First-principles data

formula; symmetry; case; functional; remark; result
Pd4InSb3; -; film, in (010) orientation,, approximately 11 Å thick, indexed in the unit cell of the ordered structure; mBEEF; doubtful: the cells may differ in a second way, such as a distortion that only some of them made, so their differences needn't come from the stated change; density of states within about 0.2 eV of the Fermi level 0.651 states/eV per atom
WVSi4; P4/mmm; (101) surface plane, 8.8 Å thick layer; r2SCAN; -; density of states within about 0.2 eV of the Fermi level 0.563 states/eV per atom
Cu3Si (tricopper silicide); Pm-3m; (111) surface plane, 10.4 Å thick layer; BEEF-vdW; doubtful; density of states within about 0.2 eV of the Fermi level 0.375 states/eV per atom
Al6FeSi2; P-62m; -; PBEsol; -; "density of states within about 0.2 eV of the Fermi level 0.314 states/eV per atom; shear modulus (Hill average) 61.87 GPa; Young's modulus (Hill average) 154.8 GPa; elastic constant C11 205.7 GPa; elastic constant C12 67.95 GPa; elastic constant C13 60.08 GPa"
MoGeSi; P4/nmm; (100) surface plane, 5.1 Å thick layer; r2SCAN+SOC; -; density of states within about 0.2 eV of the Fermi level 0.637 states/eV per atom
CsCuF3; I4/mcm; -; BEEF-vdW; -; density of states within about 0.2 eV of the Fermi level 0.204 states/eV per atom
Bi2AuSr; P4/nmm; (100) surface plane, 9.5 Å thick layer; r2SCAN; -; density of states within about 0.2 eV of the Fermi level 0.427 states/eV per atom
Bi2AgPt; P-3m1; -; LDA; -; "density of states within about 0.2 eV of the Fermi level 0.365 states/eV per atom; mean Fermi velocity 7.456 10⁵ m/s"
RhLaGe2; Cmcm; (001) surface plane, 8.7 Å thick layer; r2SCAN+D3(BJ)-ATM; -; density of states within about 0.2 eV of the Fermi level 0.598 states/eV per atom
CoAuCuSn3; P-3m1; (10-10) surface, 3.5 Å film; r2SCAN; -; density of states within about 0.2 eV of the Fermi level 0.611 states/eV per atom
PtTi6Te2; P-62m; (10-10) surface plane, 12.5 Å thick layer; HSE06; -; density of states within about 0.2 eV of the Fermi level 0.590 states/eV per atom
Mo8W2Ta; C2/m; (110) surface plane, 12.4 Å thick layer; EV93; -; density of states within about 0.2 eV of the Fermi level 0.733 states/eV per atom
AlNi4Hf2Mg; P-3m1; (10-10) surface plane, 3.6 Å thick layer; N12; -; density of states within about 0.2 eV of the Fermi level 0.869 states/eV per atom
Cu5Sc6Mg; Cmmm; (010) surface plane, 6.9 Å thick layer; BEEF-vdW; doubtful; density of states within about 0.2 eV of the Fermi level 1.089 states/eV per atom
PdCoSb2; P-3m1; -; rMS-RPBEl; -; "density of states within about 0.2 eV of the Fermi level 0.581 states/eV per atom; mean Fermi velocity 5.306 10⁵ m/s"
half-Heusler PdMgSb; F-43m; (110) surface plane, 11.1 Å thick layer; PBEsol; -; density of states within about 0.2 eV of the Fermi level 0.385 states/eV per atom
SnZrScC; P6_3mc; -; r2SCAN+SOC; -; density of states within about 0.2 eV of the Fermi level 0.252 states/eV per atom
Zr4NS; -; film, in (110) orientation,, ~8 Å slab cut parallel to {100} of the tetragonal parent structure, with Se occupying the outermost S sites; PBEsol; -; density of states within about 0.2 eV of the Fermi level 0.985 states/eV per atom
AlLaGe2; Cmcm; (001) surface plane, 11.8 Å thick layer; BEEF-vdW; -; density of states within about 0.2 eV of the Fermi level 0.448 states/eV per atom
rutile ruthenium(IV) oxide; -; (110) surface plane, 15.8 Å thick layer; WC; -; density of states within about 0.2 eV of the Fermi level 0.619 states/eV per atom
SnFe3Ge; R-3m; (10-11) surface plane, 12.7 Å thick layer; PBEsol; -; "density of states within about 0.2 eV of the Fermi level 0.717 states/eV per atom; spin polarisation near the Fermi level -3.72 %; largest spin moment on one atom 2.184 μB"
Zn6NiIrBa2; R-3m; (11-20) surface plane, 9.9 Å thick layer; PBEsol; -; density of states within about 0.2 eV of the Fermi level 0.460 states/eV per atom
Al2AuZr2; P4/mbm; (100) surface plane, 19.7 Å thick layer; r2SCAN; -; density of states within about 0.2 eV of the Fermi level 0.423 states/eV per atom
ScHfTe4; P2/m; sheet, 1 layer; rVV10; -; density of states within about 0.2 eV of the Fermi level 0.371 states/eV per atom
Hf5Zn3; P4/mmm; -; HSE06; -; density of states within about 0.2 eV of the Fermi level 0.487 states/eV per atom
AgScGe; P-6m2; (11-20) surface plane, 10.8 Å thick layer; HISS; -; density of states within about 0.2 eV of the Fermi level 0.313 states/eV per atom
BaRhIrSn2; I-4m2; -; r2SCAN; -; density of states within about 0.2 eV of the Fermi level 0.363 states/eV per atom
TiPd2Zn3; P4mm; (110) surface, 6.7 Å film; r2SCAN; -; "density of states within about 0.2 eV of the Fermi level 0.551 states/eV per atom; largest spin moment on one atom 0.834 μB"
WFe2Al; P4/mmm; (110) surface, 16.1 Å film; optB86b-vdW; -; density of states within about 0.2 eV of the Fermi level 0.721 states/eV per atom
Bi2Pd5Sr; Immm; (001) surface plane, 11.5 Å thick layer; mTASK; -; density of states within about 0.2 eV of the Fermi level 0.591 states/eV per atom
Al3Ni5; Pbam; (100) surface plane, 12.4 Å thick layer; r2SCAN; -; density of states within about 0.2 eV of the Fermi level 0.509 states/eV per atom
Cr6ZrGe6; P6/mmm; (10-11) surface plane, 11.5 Å thick layer; HSE06; -; density of states within about 0.2 eV of the Fermi level 0.433 states/eV per atom